First-principles data

At the DFT (PBEsol) level, a (11-20)-oriented surface of rhombohedral Ag6Pd in R-3m shows a work function φ of 4.60 eV.